DFT results

- Ca5(BO3)3F (Cm), (20-1) facet: r2SCAN surface energy per unit area 0.68 J m⁻²
- Pd2Se2S (Pmmn), (001) facet: r2SCAN+rVV10 surface energy per unit area 0.17 J m⁻²
- CH2O2F2·HF (P-1): HSE06 calculated smallest direct gap 9.82 eV
- LiCu2VO4 (I-42m): r2SCAN+U enthalpy of formation -1.73 eV per atom